Calculated properties

compound; system; theory; remark; result
Mo(110), with half a layer of O in threefold hollows (2×1); reaction H2 → H* + H* (with one H going to the surface's O), 1.12 nm² cell; rev-vdW-DF2//r2SCAN+rVV10; not checked against measurements; final-state energy with products adsorbed, relative to reactants at infinite separation -0.17 eV
bare Ru(0001); "reaction Hf(NMe2)4 → C8H23HfN4* + H* (by C-H scission; Hf(NMe2)4 = tetrakis(dimethylamido)hafnium) at a full inhibitor layer of butanoic acid (bound by nPrCOOH → C4H7O2* + ½ H2; 6.3 per nm²), less one molecule per cell,, 1.57 nm² cell"; r2SCAN+rVV10; "not checked against measurements; a product has no bond to the surface, and might desorb"; final-state energy with products adsorbed, relative to reactants at infinite separation 0.50 eV
amorphous SiO2 with 4.1×10¹⁴ OH/cm²; "reaction O-H* + O-Zr(C5H5)(NMe2)2* → (O)2Zr(C5H5)(NMe2)* + HNMe2 (later ligand exchange; following O-H* + ZrCp(NMe2)3 → O-Zr(C5H5)(NMe2)2* + HNMe2; the grafted Zr is bonded to one O of the surface), 1.45 nm² slab cell"; HSE06-D3(BJ)//r2SCAN+rVV10; "not checked against measurements; one patch of a glass that a learned potential made"; "reaction energy including product desorption 0.14 eV; reaction energy to the adsorbed products, before desorption -0.38 eV; desorption energy of the gaseous product 0.52 eV"